We ran r2SCAN+rVV10 on Fm-3m SrSe(100) with a P21/m ZrSe3(001) overlayer and found that its work of separation is 0.34 J/m², its shortest distance across is 3.38 Å and its interface dipole is 0.29 eV.
When F-43m VFeSb(100) with a Pm-3m VRh3(100) overlayer is calculated with r2SCAN+rVV10 (remark: this method failed a lab check: work of separation), the work of separation is 4.13 J/m².
We ran r2SCAN+rVV10 on a CuZn(110) coating on rock salt-structured SrO(001) and found that its spacing is 2.80 Å.
When P21/m Ir4Si5(001) with a Fm-3m ThSe(100) overlayer is calculated with r2SCAN+rVV10, the work of separation is 2.00 J/m², the shortest distance across is 2.83 Å and the contact potential is -2.04 eV.
We ran DFT (r2SCAN) on As substituting for Ge or Si at the interface between Si0.5Ge0.5 and the Ge(001) substrate (1.55×10¹⁴ cm⁻²) (remark: the alloy is an ordered stand-in) and found that its energy relative to the main interface site (in place of Ge, in the interior of Ge) is 0.15 eV, its energy relative to the main interface site (in place of Ge, in the sixth atomic layer of Ge) is 0.15 eV, its energy relative to the main interface site (in place of Ge, in the third atomic layer of Ge) is 0.13 eV, its energy relative to the main interface site (in place of Ge, in the first atomic layer of Ge) is 0.09 eV, its energy relative to the main interface site (in place of Ge, in the first atomic layer of Si0.5Ge0.5) is 0.04 eV and its energy relative to the main interface site (in place of Ge, in the second atomic layer of Si0.5Ge0.5) is 0.00 eV.
When Ag(111) on ZnAl2O4(001) (spinel structure) is calculated with r2SCAN+rVV10 (remark: this method failed a lab check: a work of adhesion's change between two substrates), the work of separation is 0.71 J/m², the work of adhesion (at most twice the metal's surface energy) is 0.71 J/m² and the contact angle is 115 degrees.
When R-3m KLaS2(10-14) with a Pm-3m RuAl(110) overlayer is calculated with r2SCAN+rVV10, the shortest distance across is 2.41 Å and the interface dipole is 1.81 eV.
When P42/nmc Nb4O5(100) with a Fm-3m YH2(111) overlayer is calculated with r2SCAN+rVV10, the work of separation is 2.29 J/m², the shortest distance across is 1.94 Å and the contact potential is -1.34 eV.
We ran r2SCAN+rVV10 with HSE06 band edges on a CuAu(101) coating on ZrO2(101) (tetragonal zirconia type) and found that its electron barrier is 1.76 eV.
We ran r2SCAN+rVV10 on P41212 Ti5Si4(001) on P42/mnm Bi2MgO6(100) and found that its shortest distance across is 1.68 Å and its interface dipole is -3.12 eV.
We ran r2SCAN+rVV10 on Fm-3m PbSe(110) on I-42d CuAlS2(110) and found that its work of separation is 0.65 J/m², its shortest distance across is 2.42 Å and its interface dipole is -1.23 eV.
When an a-SiO2/mostly crystalline HfO2 interface with a 50/50 Li/Nb mixed-oxide layer is calculated with r2SCAN with HSE06's opening (remark: a learned potential made the glass), the calculated slab gap is 4.291 eV.
We ran DFT (r2SCAN) on Ni2In3 on CdS(0001) and found that its interface energy is 0.41 J/m².
We ran r2SCAN+rVV10 with HSE06 band edges on a R-3 CaPdF6(01-12)/I41/amd YPO4(110) heterostructure and found that its valence offset (film less substrate) is -1.70 eV and its conduction offset (film less substrate) is -5.14 eV.
We ran DFT (r2SCAN) on the In3Co/amorphous ZrO2 interface (remark: a learned potential made the glass) and found that its work function of the parted electrode is 4.042 eV and its unrelaxed work of separation is 0.437 J/m².
When TiN(001) on In0.5Ga0.5As(001) is calculated with DFT (r2SCAN) (remark: an idealized interface; this method failed its lab check on Si and Ge), the electron barrier is -0.29 eV and the hole barrier is 0.58 eV.
We ran a dielectric-dependent hybrid + SOC on PbHf0.5Ge0.5O3/KNbO3 on KNbO3(001) (remark: this method failed a lab check: barrier for electrons) and found that its electron barrier from the first layer into the second is -1.117 eV.
When P4/mbm Nb3B2(111) on I4/mmm Pt2Si(101) is calculated with r2SCAN+rVV10, the work of separation is 3.86 J/m², the shortest distance across is 2.09 Å and the contact potential is -0.96 eV.
When F-43m CuCl(110) on I-42d CuAlS2(110) is calculated with r2SCAN+rVV10, the work of separation is 0.91 J/m², the shortest distance across is 2.16 Å and the interface dipole is -0.62 eV.
We ran r2SCAN+rVV10 with HSE06 band edges on a Cmcm Al2TiO5(011)/Fm-3m PbSe(111) heterostructure and found that its valence offset (film less substrate) is -3.51 eV.
We ran a dielectric-dependent hybrid + SOC on the junction between Sr0.5Ca0.5Hf0.75Sn0.25O3 and SrSnO3 on a (001) AgTa0.5Nb0.5O3 substrate and found that its hole barrier from the first layer into the second is 0.351 eV, its calculated first layer's gap is 6.886 eV and its calculated second layer's gap is 4.667 eV.
We ran r2SCAN+rVV10 with HSE06 band edges on Fd-3m PrPt2(100) on Pm-3m SrMnO3(100) (remark: this method failed a lab check: a barrier's change between two metals on one substrate; 4f levels left out) and found that its electron barrier is 0.01 eV and its hole barrier is 1.94 eV.
We ran r2SCAN+rVV10 with HSE06 band edges on a Sn(100) coating on orthorhombic perovskite-structured CaTiO3(100) and found that its electron barrier is 0.18 eV.
When HfIr3 on Ge(001) is calculated with r2SCAN with HSE06 band edges (remark: this method failed its lab check), the electron barrier is 0.51 eV and the hole barrier is 0.15 eV.